DFT results

Crystal, Case, Functional, Remark, Solution energy (taking up fluorite CeO2 and giving off monoclinic HfO2) [eV per Ce]
"substrate-free HfO₂ film with a thickness of 6 cation layers, cut parallel to the (001) plane of the polar Pca21 crystal", "Ce-doped in the outermost cation plane of the negative polar face, 1 Hf replaced per 1×2 cell of 52 Å², 2 H⁺ per cell added to that face and 2 OH⁻ to the positive face, polar axis c", r2SCAN+rVV10, not checked against measurements, -0.543